According to DFT-LDA, NbSi7C8 (P3m1) has a ΔE_f of -0.15 eV/atom.
According to DFT (PBE), YPbPS (P4/mmm) ((001) in-plane biaxial strain of -3%) has a lattice strain perpendicular to the (001) planes of 0.803 %.